Calculated properties

crystal; symmetry; theory; minimum optical phonon frequency ω_min at the Γ point (imaginary modes negative) [cm⁻¹]; electron-phonon coupling parameter; 300 K electron mean free path [nm]
Pd7Zn; Fm-3m; DFT-PBEsol; 90.18; 0.281; 8.074